monoclinic Ca₂RhZn in P2₁/m was studied in DFT (r2SCAN), where its EFG Vzz (Rh) equals 3.20 ×10²¹ V/m², its (Vxx − Vyy)/Vzz at the Rh site equals 0.71, its EFG Vzz (Zn) equals 6.17 ×10²¹ V/m², its (Vxx − Vyy)/Vzz at the Zn site equals 0.87, its magnitude of the Zn quadrupole coupling constant equals 18.2 MHz and its max. NQR freq. (Zn) equals 4.92 MHz. monoclinic In₂O(TeO₃)₂ in C2/c was studied in hybrid DFT (HSE06), where its calculated band gap Eg equals 4.00 eV. Within DFT (r2SCAN), ScRuSn in I4/mmm is found to have an EFG Vzz (Sc) of -1.22 ×10²¹ V/m², a (Vxx − Vyy)/Vzz at the Sc site of 0.00, a magnitude of the Sc quadrupole coupling constant of 6.48 MHz, a max. NQR freq. (Sc) of 1.39 MHz, an EFG Vzz (Ru) of 4.71 ×10²¹ V/m² and a (Vxx − Vyy)/Vzz at the Ru site of 0.29. Within hybrid DFT (HSE06), monoclinic Li₂BaNb₂O₇ in C2/m is found to have a calculated band gap Eg of 3.26 eV.